Computed values

crystal & symmetry & method & remark & energy of mixing from Y3AlC and La3AlC in the Pm-3m structure [meV/atom] \\
\hline
La3Y3Al2C2 & Fmmm & SCAN+rVV10 & doubtful: it includes the strain energy of another functional's geometry & 39.54 \\
lanthanum yttrium aluminum carbide La5YAl2C2 & I4/mmm & SCAN+rVV10 & doubtful: it includes the strain energy of another functional's geometry & 17.30 \\